Simulation summary

At the HSE12 level, a free-standing 2D crystal of monoclinic Sn2PtS6 [C2/m, no. 12] (2 layers) shows an electron effective mass of 0.63 m_0.

At the r2SCAN meta-GGA level, orthorhombic RbCuMnTeS [C2221, no. 20] (remark: not the ground state; doubtful) shows an electron effective mass of 1.20 m_0.

At the DFT-LDA level, orthorhombic CsKMg2SbAs [Imm2, no. 44] shows an electron effective mass of 0.12 m_0.

According to DFT (PBEsol), a free-standing 2D crystal of rhombohedral CoI3 [R-3, no. 148] (3 layers) has an electron effective mass of 4.52 m_0.

According to r2SCAN meta-GGA, trigonal Rb6TeSe5 [P31m, no. 157] has an electron effective mass of 0.39 m_0.

According to HSEsol, monoclinic Pd2GeO6 [C2/m, no. 12] has an electron effective mass of 0.96 m_0.

At the HISS level, tetragonal BaMgO2 [P4/nmm, no. 129] shows an electron effective mass of 0.50 m_0.

According to r2SCAN meta-GGA, trigonal Hg4Mg8TeS7Se4 [P3m1, no. 156] has an electron effective mass of 0.14 m_0.

According to DFT (PBEsol), Pd3Zn2O8 [C2/m] (remark: doubtful) has an electron effective mass of 0.88 m_0.

According to HSE06 hybrid DFT, cubic Ca3SnSe4 [Pm-3m, no. 221] has an electron effective mass of 0.07 m_0.

At the WC level, tetragonal MgCd4S3Te2 [I-4m2, no. 119] shows an electron effective mass of 0.11 m_0.

At the TASK level, monoclinic CsBeCl3 [C2/m, no. 12] shows an electron effective mass of 0.97 m_0.

At the DFT (PBEsol) level, monoclinic MgZn5O6 [C2/m, no. 12] shows an electron effective mass of 0.21 m_0.

According to SCAN+rVV10, a sheet of WMoS3Se [C2/m] (1 layer) has an electron effective mass of 0.38 m_0.

At the r2SCAN meta-GGA level, monoclinic Hg2Al5In3Sb8Te2 [Pm, no. 6] shows an electron effective mass of 0.06 m_0.

According to DFT-LDA, rhombohedral LaAuO [R-3m, no. 166] has an electron effective mass of 0.70 m_0.

At the r2SCAN meta-GGA level, orthorhombic copper gallium ditelluride (CuGaTe2) [Fdd2, no. 43] shows an electron effective mass of 0.07 m_0.

At the r2SCAN+D3(BJ) level, hexagonal TeAsCl [P63mc, no. 186] shows an electron effective mass of 0.21 m_0.

At the PBEsol+U level, Fr2Zn2Te3 [C2/m] shows an electron effective mass of 0.36 m_0.

According to MGGAC, RbO4Br [Pnma] has an electron effective mass of 0.81 m_0.

At the HSE06+D3 level, rhombohedral HfSeH2 [R-3m, no. 166] shows an electron effective mass of 0.46 m_0.

At the DFT (PBEsol) level, Ba3SrTaNbO9 [P3m1] (remark: doubtful: the result may have an error that comes from the set-up or the analysis) shows an electron effective mass of 0.75 m_0.

At the r2SCAN meta-GGA level, monoclinic SrTcO3 [C2/m, no. 12] shows an electron effective mass of 1.67 m_0.

According to SCAN+rVV10, trigonal MgPbSnS3 [P3m1, no. 156] (remark: doubtful: the gap is so narrow that the bands may be inverted) has an electron effective mass of 0.30 m_0.

At the rev-vdW-DF2 level, triclinic Bi3Sb3Se4S2Te3 [P1, no. 1] shows an electron effective mass of 0.13 m_0.

According to mTASK, triclinic silicon(IV) oxide (SiO2) [P1, no. 1] has an electron effective mass of 0.59 m_0. Experimentally, SiO2 (amorphous) has an electron mass of 0.5 m_e (film, tunnelling effective mass, thermally grown thin oxide, Fowler-Nordheim tunnelling).

At the DFT (PBEsol) level, rhombohedral Sr4PbO6 [R-3c, no. 167] shows an electron effective mass of 0.37 m_0.

According to DFT-LDA, ZnSi2O5 [Cmcm] has an electron effective mass of 0.39 m_0.

At the HSE03 level, CsKTl2Se4 [I422] (remark: doubtful) shows an electron effective mass of 0.26 m_0.

At the DFT-LDA level, tetragonal Cs4TlCl5 [I4, no. 79] (remark: doubtful) shows an electron effective mass of 0.88 m_0.

According to r2SCAN meta-GGA, InAlGaAs2Sb [P1] has an electron effective mass of 0.06 m_0.

At the rev-vdW-DF2 level, a free-standing 2D crystal of monoclinic TiSn4S8Se2 [C2/m, no. 12] (1 layer) (remark: doubtful: the gap is so narrow that the bands may be inverted) shows an electron effective mass of 0.98 m_0.